First-principles data

* triclinic Bi3SbTe6 [P1]: r2SCAN+rVV10 calculated maximum bandgap in the neighbourhood of the Fermi energy 0.376 eV, calculated gap between the highest occupied and lowest unoccupied levels 0.376 eV
* trigonal MgCd2SeTe2 [P3m1], I-for-Te substitution (next to 4 Cd), 1 in 8: PBEsol (remark: doubtful) calculated maximum bandgap in the neighbourhood of the Fermi energy 0.760 eV
* Heusler Ni2MnSn(110) surface, 8.6 Å film: LDA work function 4.50 eV
* tetragonal YFe2Si2(100) surface [I4/mmm], 5.9 Å film: PBEsol (remark: doubtful) work function 4.37 eV
* tetragonal GeSi2N4 [I-42d], neutral Si vacancy, 28-atom cell: PBE total spin moment ms of the cell 4 Bohr magnetons, largest local magnetic moment (spin contribution) 0.471 Bohr magnetons
* MgZn4O5 [I-4], (100) surface, 10.8 Å film: rigid-ion Morse (force field) surface energy σ 1.99 J m-2
* BiSbSeTe2 [R3m]: MACE-MPA-0+D3(BJ) (machine-learned potential) atomic volume 30.9 Å³/atom
* cubic HfSiO4(110) surface [F-43m], 5.8 Å film: PBE VBM depth below vacuum 5.38 eV
* rock-salt InN [Fm-3m]: LDA (remark: doubtful) N(E) within ~0.2 eV of EF 0.030 states/eV per atom
* orthorhombic AuCuSn2(010) surface [Pnnm], 10.8 Å film: WC N(E) within ~0.2 eV of EF 0.421 states/eV per atom
* hexagonal Sr7Mg [P-6m2]: PBE atomic volume 50.4 Å³/atom
* monoclinic PtPdSi2 [P2_1/m], neutral Pd self-interstitial, under -3% of biaxial strain in the (010) plane (on the ordered crystal's own axes), 32-atom cell: r2SCAN N(E) within ~0.4 eV of EF 0.203 states/eV per atom
* NbWS3Se [P1], P substituting for Se (next to 2 Nb and 1 W), 1 in 4: rVV10 N(E) within ~0.4 eV of EF 0.520 states/eV per atom
* tetragonal Ni2TlS2(100) surface [I4/mmm], 3.7 Å film: PBEsol surface energy σ 0.44 J m-2
* trigonal InGaS2 [P-3m1], As-for-S substitution (next to 3 Ga), 25% As: r2SCAN+D3(BJ) (remark: doubtful) total spin moment ms of the cell 0.177 Bohr magnetons, largest local magnetic moment (spin contribution) 0.049 Bohr magnetons
* tetragonal CuSnO2(100) surface [P4/nmm], 3.8 Å film: PBEsol N(E) within ~0.2 eV of EF 0.215 states/eV per atom
* trigonal InGaSe2 [P3m1], ultrathin sheet, 1 layer: PET-OMat-S+D3(BJ) (machine-learned potential) E_form -0.44 eV atom⁻¹
* bunsenite (NiO): vdW-DF-cx (remark: not the ground state) magnetization M 0.75 μ_B/atom
* Si3C, (11-20) thin film, about 8 Å thick, with Sn for the outermost Si: PBEsol N(E) within ~0.2 eV of EF 0.270 states/eV per atom
* monoclinic In4AlGaP3As3 [Cm]: LDA (remark: doubtful: the gap is so narrow that the bands may be inverted) mh* (harmonic average over directions) 0.088 m0
* trigonal SiGe [P3m1], neutral Si vacancy (site 3 of 6), 36-atom cell: PBEsol average outward relaxation of the first-neighbor shell around the defect -0.561 Å, largest host-atom relaxation distance 1.931 Å
* hexagonal HfZr2NbN4 [P-6m2]: MACE-MPA-0 (machine-learned potential) wavenumber of the lowest-lying optical phonon at the Brillouin zone centre (negative if imaginary) 103.2 cm-1
* triclinic Ge2Sb4SeTe7 [P1], neutral Te vacancy (site 5 of 7), 28-atom cell, from the pure elements: r2SCAN+rVV10 ΔEf 1.50 eV
* triclinic AlIn5WO12 [P1]: MACE-MPA-0 (machine-learned potential) atomic volume 12.3 Å³/atom
* monoclinic ZrTi3O8 [Cm]: SevenNet-0+D3(BJ) (machine-learned potential) atomic volume 12.4 Å³/atom
* orthorhombic FeNiB2 [Pmn2_1], S-for-B substitution (next to 2 B, 3 Fe and 4 Ni), 1 in 16: PBEsol (remark: doubtful: it includes the strain energy of another functional's geometry) substitution energy 2.62 eV
* Cs2ZrI6 [Fm-3m], (111) surface, 20.0 Å film: r2SCAN surface energy σ 0.06 J m-2
* orthorhombic PtCuSn2 [Pnnm]: PET-OMat-S (machine-learned potential) atomic volume 20.0 Å³/atom
* α-Si3N4, C-for-N substitution (site 4 of 4), 1 in 16: SevenNet-l3i5+D3(BJ) (machine-learned potential) substitution energy 3.94 eV
* GeP, Si substituting for P (site 1 of 3) in a sheet, 1 in 18: PBE (remark: doubtful) VBM depth below vacuum 5.75 eV
* monoclinic In2Te2S(010) surface [Cm], 6.4 Å film: LDA E_vac − E_CBM 4.29 eV
* W2S3Se [P3m1], N substituting for S (site 3 of 3), 1 in 12: PET-MAD-S 1.6+D3(BJ) (machine-learned potential) substitution energy 1.56 eV